Within HSE06 on r2SCAN geometries, a Ga atom (neighbours O at 1.82, 1.83 and 1.88 Å; nearest metal In at 3.12 Å; 1.8 Å from the defect) with the most spin in its sphere at an O vacancy holding one H (charge 0; as H on metal; the missing O was bonded to 2 In and 1 Ga; nearest metals Ga at 1.8 Å, In at 2.2 Å, In at 2.4 Å, Ga at 3.3 Å and Zn at 3.3 Å) in amorphous InGaZnO4 with a low mass density of 4.75 g cm⁻³ (remark: a learned potential made the glass; it may ionize in a larger cell; this form is never the stable one in HSE06) is found to have a s-orbital spin population in the atom's PAW sphere of 0.116 electrons, an α minus β p-electron population in the atom's PAW sphere of 0.083 electrons and a d-projected spin population within the atomic PAW sphere of 0.007 electrons.

A Zn atom (neighbours O at 1.93, 1.94, 1.96 and 1.97 Å; nearest metal Zn at 2.78 Å; 4.0 Å from the defect) at an O vacancy (charge +1; the missing O was bonded to 1 Ga and 3 Zn; nearest metals Zn at 2.0 Å, Zn at 2.1 Å, Zn at 2.3 Å, Zn at 3.0 Å and Ga at 3.0 Å) in amorphous Ga-Zn oxide (Ga:Zn = 1:2) was studied in LAK on r2SCAN geometries (remark: a learned potential made the glass; this form is never the stable one in HSE06), where its s-orbital spin population in the atom's PAW sphere equals -0.002 electrons, its α minus β p-electron population in the atom's PAW sphere equals -0.002 electrons and its d-projected spin population within the atomic PAW sphere equals 0.002 electrons.

Within LAK on r2SCAN geometries, an O atom (neighbours Ga at 1.86 Å (which has 4 O), Zn at 1.94 Å (4 O), Zn at 1.94 Å (4 O), In at 2.40 Å (4 O); 3.03 Å from the defect) at an O vacancy (charge +1; the missing O was bonded to 2 In and 1 Ga; nearest metals In at 1.6 Å, In at 2.3 Å, Ga at 2.8 Å, Zn at 3.3 Å and Ga at 3.4 Å) in amorphous mixed oxide of indium, gallium and zinc in the atomic proportions 1:3:2 (remark: a learned potential made the glass; this form is never the stable one in HSE06) is found to have a s-orbital spin population in the atom's PAW sphere of 0.005 electrons and an α minus β p-electron population in the atom's PAW sphere of 0.051 electrons.

Within LAK on r2SCAN geometries, a Ga atom (neighbours O at 1.89, 1.90 and 1.91 Å; nearest metal Zn at 3.02 Å; 1.78 Å from the defect) with the most spin in its sphere at an O vacancy (charge +1; the missing O was bonded to 3 In and 1 Ga; nearest metals Ga at 1.8 Å, In at 2.4 Å, In at 2.4 Å, In at 2.5 Å and Ga at 3.6 Å) in amorphous mixed oxide of indium, gallium and zinc in the atomic proportions 2:1:2 (remark: a learned potential made the glass; this form is never the stable one in HSE06) is found to have a s-orbital spin population in the atom's PAW sphere of 0.124 electrons, an α minus β p-electron population in the atom's PAW sphere of 0.112 electrons and a d-projected spin population within the atomic PAW sphere of 0.001 electrons.

Within LAK on r2SCAN geometries, a Ga atom (neighbours O at 1.84, 1.85 and 1.89 Å; nearest metal Ga at 3.17 Å; 3.75 Å from the defect) with the most spin in its sphere at an O vacancy holding two H (charge +1; as one H on metal and a hydroxyl; the missing O was bonded to 3 Ga; nearest metals Ga at 2.0 Å, Ga at 2.2 Å, Ga at 2.6 Å, Ga at 2.7 Å and Ga at 2.9 Å) in amorphous Ga2O3 (remark: a learned potential made the glass; this form is never the stable one in HSE06) is found to have a s-orbital spin population in the atom's PAW sphere of 0.149 electrons, an α minus β p-electron population in the atom's PAW sphere of 0.130 electrons and a d-projected spin population within the atomic PAW sphere of 0.001 electrons.

Within DFT (r2SCAN), an In atom (neighbours O at 2.08, 2.09, 2.13, 2.14, 2.33 and 2.64 Å; nearest metal Ga at 3.02 Å; 4.97 Å from the defect) at an O vacancy (charge +1; the missing O was bonded to 1 In and 2 Zn; nearest metals Zn at 1.6 Å, In at 2.0 Å, Zn at 2.5 Å, Zn at 3.3 Å and Zn at 3.4 Å) in amorphous In-Ga-Zn oxide (In:Ga:Zn = 2:1:3) (remark: a learned potential made the glass; the structure isn't a minimum in HSE06; it may ionize in a larger cell; this form is never the stable one in HSE06) is found to have a s-orbital spin population in the atom's PAW sphere of 0.003 electrons, an α minus β p-electron population in the atom's PAW sphere of 0.001 electrons and a d-projected spin population within the atomic PAW sphere of 0.001 electrons.

Within DFT (r2SCAN), a Zn atom (neighbours O at 1.87, 1.88 and 1.91 Å; nearest metal Zn at 2.89 Å; 2.07 Å from the defect) at an O vacancy (charge +1; the missing O was bonded to 1 Ga and 2 Zn; nearest metals Ga at 1.9 Å, Zn at 2.1 Å, Zn at 2.5 Å, Zn at 3.2 Å and Ga at 3.3 Å) in amorphous In-Ga-Zn oxide (In:Ga:Zn = 1:1:2) (remark: a learned potential made the glass; this form is never the stable one in HSE06) is found to have a s-orbital spin population in the atom's PAW sphere of 0.006 electrons, an α minus β p-electron population in the atom's PAW sphere of 0.015 electrons and a d-projected spin population within the atomic PAW sphere of 0.010 electrons.

An In atom (neighbours O at 2.11, 2.16, 2.19, 2.30, 2.31 and 2.33 Å; nearest metal Zn at 3.01 Å; 4.56 Å from the defect) at an O vacancy (charge +1; the missing O was bonded to 1 Ga and 2 Zn; nearest metals Zn at 1.8 Å, Ga at 1.9 Å, Zn at 2.3 Å, Zn at 3.5 Å and Zn at 3.6 Å) in amorphous mixed oxide of indium, gallium and zinc in the atomic proportions 1:1:4 was studied in DFT (r2SCAN) (remark: a learned potential made the glass; this form is never the stable one in HSE06), where its s-orbital spin population in the atom's PAW sphere equals 0.002 electrons, its α minus β p-electron population in the atom's PAW sphere equals 0.002 electrons and its d-projected spin population within the atomic PAW sphere equals 0.001 electrons.

Within HSE06 on r2SCAN geometries, an In atom (neighbours O at 2.07, 2.10, 2.15, 2.19 and 2.31 Å; nearest metal Ga at 3.18 Å; 5.01 Å from the defect) at an O vacancy (charge +1; the missing O was bonded to 1 Ga and 3 Zn; nearest metals Ga at 1.8 Å, Zn at 1.9 Å, Zn at 2.3 Å, Zn at 2.7 Å and Zn at 3.0 Å) in amorphous mixed oxide of indium, gallium and zinc in the atomic proportions 1:3:6 (remark: a learned potential made the glass; this form is never the stable one in HSE06) is found to have a s-orbital spin population in the atom's PAW sphere of 0.002 electrons, an α minus β p-electron population in the atom's PAW sphere of 0.001 electrons and a d-projected spin population within the atomic PAW sphere of 0.001 electrons.